First-principles data

We ran DFT (r2SCAN) on helium interstitial migration in Ti$_2$N [P4$_2$/mnm] (at the highest saddle for diffusion along [001], He next to 4 Ti and 1 N) and found that its shortest He-Ti distance is 1.88 Å, its shortest He-N distance is 2.37 Å, its distance of He from the nearest ideal Ti site is 1.70 Å and its length of He's hop is 1.00 Å.